Crystal  Case  Theory  Remark  Result
amorphous gallium zinc oxide with an atomic Ga:Zn ratio of 1:1  hydroxyl's O at interstitial H (charge -1; with two electrons trapped on metals)  r2SCAN ΔSCF  a learned potential made the glass; some sites may ionize in a larger cell; most sites include a lasting rearrangement of the glass  scatter (1σ) of the core-level O 1s binding-energy shift (over 33 sites) 0.44 eV
amorphous InGaZnO4 quenched at 3 K/ps  hydroxyl's O at interstitial H (charge -1; with two electrons trapped on metals)  LAK ΔSCF on r2SCAN geometries  a learned potential made the glass; some sites may ionize in a larger cell; some sites aren't minima in HSE06; most sites include a lasting rearrangement of the glass; most sites are probably less stable than at charge +1  scatter (1σ) of the core-level O 1s binding-energy shift (over 33 sites) 0.56 eV
amorphous In-Zn oxide (In:Zn = 1:3)  O atom (of those within 4 Å) whose 1s level changes most at interstitial H (charge -1)  r2SCAN ΔSCF  not checked against measurements; a learned potential made the glass; some sites may ionize in a larger cell; some sites aren't minima in HSE06; some sites include a lasting rearrangement of the glass; most sites probably have a lower form  scatter (1σ) of the core-level O 1s binding-energy shift (over 28 sites) 0.33 eV